Computed values

With DD-PBE0 on HSE06 geometries, we obtain for the complex formed by a substitutional carbon impurity at the silicon site and a substitutional oxygen impurity at the nitrogen site (C<sub>Si</sub>–O<sub>N</sub>) in β-silicon nitride (charge 0, spin 1/2, on the N site with 3 Si at a mean 1.73 Å, about Cs symmetry, nucleus: Si with 4 N at 1.72 to 1.76 Å, 2.72 Å from the atom with the most spin, mean of 2 alike) (remark: the isotropic part lacks core polarization) a ²⁹Si isotropic hyperfine coupling constant of -33.5 MHz and a ²⁹Si anisotropic HFCC A<sub>aniso</sub> (A∥ = A<sub>iso</sub> + 2A_aniso) of -1.97 MHz.
Calculations on the reaction MoCl5 → MoCl4* + Cl* at a full inhibitor layer of acetylacetone (enol) (bound by Hacac → C5H7O2* + ½ H2; 2.7 per nm²) on bare W(110) slab (1.48 nm² cell) with r²SCAN+rVV10 (remark: an unconfirmed saddle; other bonds change too; the inhibitors move aside, over an unknown barrier) yield a q<sub>Bader</sub> of the reacting Mo atom at the transition state of 1.46 e and a q<sub>Bader</sub> of the reacting Cl atom at the transition state of -0.62 e.
With rev-vdW-DF2, we obtain for Al(C<sub>2</sub>H<sub>5</sub>)Br(ads) → AlBr(ads) + C<sub>2</sub>H<sub>5</sub>(ads) on Al<sub>3</sub>Ta(110) with Al termination (remark: this method puts whole depositions too far uphill; the surface itself rearranges) a Δ<sub>r</sub>E for separately adsorbed species of 0.60 eV.
Calculations on an O atom (bonded to 1 In and 2 Zn; 2.57 Å from the defect) at interstitial H (charge -1; as a hydroxyl; nearest metals Zn at 2.4 Å, Ga at 2.4 Å, Zn at 2.6 Å, Ga at 2.9 Å and Zn at 3.2 Å) in amorphous oxide with a metal composition of In:Ga:Zn = 1:3:6 with HSE06 on r²SCAN geometries (remark: such values missed their lab check; a learned potential made the glass; it may ionize in a larger cell; metals trap two of the electrons, and in HSE06 such forms are almost never as stable as charge +1) yield an oxygen-17 quadrupolar coupling C_Q of 3.87 MHz.
Calculations on hexagonal vanadium disilicide with RPBE//rev-vdW-DF2 (remark: not checked against measurements) yield a Gibbs free energy of formation at 200 °C (harmonic approximation) of -0.432 eV per atom, a Gibbs free energy of formation at 300 °C (harmonic approximation) of -0.428 eV per atom and a Gibbs free energy of formation at 400 °C (harmonic approximation) of -0.423 eV per atom.
Calculations on AlMe3 adsorbed on GaAs(110), with one OH on each top Ga and one H on each top As (coverage 0.74 per nm², reacted: split into AlC2H7O (with OH from the surface, unbound) and CH3 (on Ga), 1 Al-C bond opened) with RPBE-D3//r²SCAN+rVV10 (remark: not checked against measurements; counts from the monomer, though the vapour can be largely dimers; the surface is metastable, as it has a lower form; other products may be lower) yield a reactive chemisorption energy, gas-phase reference (negative = exothermic) of -1.87 eV.
With HSE06, we obtain for the complex formed by indium on a lattice site and interstitial carbon (In<sub>Si</sub>–C<sub>i</sub>) in diamond cubic silicon (charge 0, spin 1/2, about Cs symmetry, nucleus: Si with 1 C at 1.83 Å, 3 Si at 2.33 to 2.48 Å and 1 In at 2.74 Å, 1.83 Å from the atom with the most spin) (remark: sensitive to the k-mesh; rough, as it's sensitive to the k-mesh; the isotropic part lacks core polarization) a ²⁹Si principal hyperfine coupling constant (smallest in magnitude) of 36.4 MHz, a middle principal silicon-29 HFC value by magnitude of 39.5 MHz and a ²⁹Si principal hyperfine coupling constant of largest magnitude of 40.9 MHz.
With transition-state theory on rev-vdW-DF2//r²SCAN+rVV10, we obtain for the reaction Mo(cht)(CO)3 → Mo(cht)(CO)2* + CO (Mo(cht)(CO)3 = tricarbonyl(cycloheptatriene)molybdenum) on a-TiO<sub>2</sub> slab with 4.1 surface OH per nm² (1.46 nm² cell, gas at 10 Pa) (remark: this method missed its lab check on sticking probabilities; one patch of a glass that a learned potential made; with estimated vibrations) an Arrhenius activation energy of the reaction from the adsorbed state at 250 °C of 1.60 eV, a base-10 logarithm of the unimolecular rate constant from the adsorbed state in s⁻¹ at 250 °C of -2.7, a base-10 logarithm of the reverse rate coefficient in s⁻¹ at 250 °C of 8.7 and a decadic logarithm of the reaction probability per incident molecule at 250 °C of -13.7.
With harmonic transition-state theory on r²SCAN+rVV10//rev-vdW-DF2, we obtain for the reaction Me-amd* + NH3* → HMe-amd* + NH2* on Ru(10-15) (HMe-amd: N,N'-dimethylacetamidine, Me-amd: N,N'-dimethylacetamidinate) (remark: the same calculation in rev-vdW-DF2 missed its lab check on barriers) a log10 of the forward rate constant in s⁻¹ at 200 °C, per site at unit coverages of 2.9, a log10 of the forward rate constant in s⁻¹ at 300 °C, per site at unit coverages of 4.4, a log10 of the forward rate constant in s⁻¹ at 400 °C, per site at unit coverages of 5.4 and a log10 k<sub>b</sub> (s⁻¹ per site, unit coverages) at 300 °C of 5.4.
With PBE0-D3(BJ), we obtain for the gas-phase reaction GaCl3(PH3) → GaCl3 + PH3 a Ga-P internuclear distance to the outgoing ligand in the undissociated reactant of 2.480 Å, a total Wiberg-Mayer bond index to the leaving ligand of 0.56, a relaxed force constant of the cleaved bond, before cleavage of 68 N/m, a net charge on the dissociating ligand in the undissociated reactant from Bader analysis of 0.21 e and a ΔE<sub>elec</sub> for dissociation into unrelaxed fragments of 113 kJ/mol.
Calculations on Mo interstitial in a-Zr<sub>2</sub>Al<sub>2</sub>O<sub>7</sub> (charge 0, mean over cells) with HSE06 on r²SCAN geometries (remark: not checked against measurements; a learned potential made the glass; an electronic state is unsure) yield a migration barrier over 10 Å from the lowest-energy site of 3.95 eV.
Calculations on the reaction O-H* + SnCl4 → O-SnCl3* + HCl on SiO<sub>2</sub> (amorphous, dried, strained exposed Si, 1.4 free OH/nm²) (1.45 nm² cell, gas at 10 Pa) with transition-state theory on HSE06-D3(BJ)//r²SCAN+rVV10 (remark: r2SCAN+rVV10 missed its lab check on sticking probabilities; one patch of a glass that a learned potential made; the slab has a lower form; with estimated vibrations) yield a base-10 logarithm of the unimolecular rate constant from the adsorbed state in s⁻¹ at 250 °C of 2.9.
Calculations on an In atom (bonded to 5 O at 2.12 to 2.17 Å) in amorphous oxide with a metal composition of In:Ga:Zn = 3:1:1 (defect-free, quenched sample 1) with r²SCAN (remark: such values missed their lab check, which had only other elements; a learned potential made the glass; the sign means little, as η is near 1) yield a ¹¹⁵In C_Q of -147 MHz and an electric-field-gradient (EFG) asymmetry η of 0.94.
With LAK on r²SCAN geometries, we obtain for an In atom (bonded to 6 O; 2.58 Å from the defect) at interstitial H (charge -1; as a hydroxyl; nearest metals In at 2.4 Å, In at 2.6 Å, In at 2.6 Å, Ga at 2.7 Å and In at 3.0 Å) in amorphous oxide with a metal composition of In:Ga:Zn = 5:1:3 (remark: such values missed their lab check, which had only other elements; a learned potential made the glass; the structure isn't a minimum in HSE06; it may ionize in a larger cell; metals trap two of the electrons, and in HSE06 such forms are almost never as stable as charge +1) a ¹¹⁵In C_Q of -207 MHz.
With ωB97M-V/SMD//B3LYP-D4, we obtain for the first intermediate in the aqueous cleavage of the Si-N bond of Si(OH)3-NHCH3 (a cluster model of SiCN) by F⁻ (3 further explicit waters, etchant at 1 mol/L, associative path; at this point: adduct) a Si–N(leaving group) Wiberg bond index of 0.71, a charge of the central Si in Knizia's intrinsic atomic orbital scheme of 1.85 e, a partial charge on the leaving nitrogen from intrinsic atomic orbital analysis of -0.85 e and a Wiberg bond index (WBI) for the new Si-F bond of 0.41.
With r²SCAN+rVV10 on rev-vdW-DF2 geometries, we obtain for an ordered monolayer of the thiol C11H24S (R-SH → RS* + H*, R = undecyl, H* on a surface anion) on (-111) face of bare monoclinic HfO<sub>2</sub> (4.58 molecules per nm², 2 per cell) (remark: this kind of calculation missed its lab check; such changes were mostly too negative; protons moved, so the layer isn't quite the equation's product) a work function shift relative to the uncoated surface, from the vacuum potential step in the absence of band bending of -0.78 eV.
With optB88-vdW on rev-vdW-DF2 geometries, we obtain for an ordered monolayer of the phosphonic acid C10H6F17O3P (R-PO(OH)2 → RPO3H* + H*, R = 1H,1H,2H,2H-perfluorodecyl, H* on a surface anion) on alpha-phase Al<sub>2</sub>O<sub>3</sub> with a clean exposed (0001) plane (2.56 molecules per nm², 1 per cell) (remark: not checked against measurements; protons moved, so the layer isn't quite the equation's product; includes a rearrangement of the surface) a ΔE<sub>rxn</sub> per molecule (vs uncoated surface + gas, negative if favourable) of -5.44 eV.
Calculations on an O atom (bonded to 1 In, 1 Ga and 1 Zn; 3.00 Å from the defect) at an O vacancy (charge +2; the missing O was bonded to 1 In, 1 Ga and 1 Zn; nearest metals Zn at 2.2 Å, Ga at 3.0 Å, Zn at 3.4 Å, In at 3.4 Å and Zn at 3.4 Å) in a-InGaZnO<sub>4</sub> at a low density of 5.24 g/cm³ with r²SCAN (remark: not checked against measurements; a learned potential made the glass; the structure isn't a minimum in HSE06; includes a lasting rearrangement of the glass; without the cell's charged background, about 0.2 eV higher per unit of positive charge; with the core hole its sign may differ) yield an O 1s BE shift (initial state only) vs. mean O BE of the defect-free film of -0.14 eV and an initial-state chemical shift of the O 1s XPS binding energy from the same atom's defect-free value of 0.14 eV.
With r²SCAN+rVV10//rev-vdW-DF2, we obtain for an adlayer of Cp on Mo/N-terminated β-Mo2N(001) (1.62 nm² cell) (remark: not checked against measurements; a forced packing, past saturation; the program warned about an electronic state) a ΔE<sub>f</sub> per adsorbate at 4.3 nm^-2 vs. CH<sub>4</sub>(g) and H<sub>2</sub>(g), mean of 5.31 eV and a ΔE<sub>f</sub> per adsorbate at 5.6 nm^-2 vs. CH<sub>4</sub>(g) and H<sub>2</sub>(g), mean of 6.00 eV.
With PBEsol ΔSCF on r²SCAN+rVV10 geometries, we obtain for an I atom (in I3Ti; bonded to Ti, and to Al and 2 Ru of the surface) of reacted TiI4 (split into I3Ti (on Al and Ru) and I (on Al and Ru)) on clean RuAl(110) (coverage 1.00 per nm²) (remark: not checked against measurements; other products may be lower) a core-level I 3d5/2 binding-energy shift (relative to I bonded to Ti in gaseous titanium tetraiodide, after adding the adsorbate-free surface's work function) of -1.45 eV.
Calculations on the model's 58 O atoms bonded to three Hf in the monoclinic HfO2(001) in a stack of TiN(111)/m-HfO<sub>2</sub>(001)/TiN(111) stack with PBEsol on r²SCAN geometries (remark: atoms' shifts narrowly missed their lab check; one small model of the interface; the shift's zero is unsure by a few tenths of an eV) yield a mean O 1s binding energy shift in the initial-state approximation with respect to the average line position in monoclinic HfO<sub>2</sub>(001) at 3 to 5.5 Å from the metal of -0.28 eV, a lowest oxygen 1s binding-energy shift excluding final-state screening, referred to the average photoemission line in monoclinic-phase HfO<sub>2</sub>(001) between 3 and 5.5 Å from the metal of -0.60 eV and a highest O 1s binding energy shift excluding final-state effects, measured from the average line 3 to 5.5 Å away from the metal in monoclinic HfO<sub>2</sub>(001) of 0.01 eV.
With DD-RSH-CAM, we obtain for a substitutional carbon impurity at the nitrogen site (C<sub>N</sub>) in cubic boron nitride (remark: a charge may not be stable; a lower state may be missing; a further charge may be stable; this method missed its lab check) a most positive stable charge state of 1 e and a lowest stable charge state of -1 e.
Calculations on Hf<sub>2</sub>Si (dihafnium silicide) (No. 140) (r2SCAN structure) with LAK yield an average Fermi velocity of 5.73 ×10⁵ m/s.
With scalar-relativistic ωB97M-V, we obtain for an isolated pair of neutral Kr and Nb atoms (lowest electronic state found, relative to the separate atoms) (remark: not checked against measurements) an interatomic potential energy U(r) at r = 0.7 Å of 722.6 eV, an interatomic potential energy U(r) at r = 0.8 Å of 455.8 eV, an interatomic potential energy U(r) at r = 0.9 Å of 296.8 eV, an interatomic potential energy U(r) at r = 1 Å of 196.2 eV, an interatomic potential energy U(r) at r = 1.1 Å of 131.4 eV and an interatomic potential energy U(r) at r = 1.2 Å of 88.72 eV.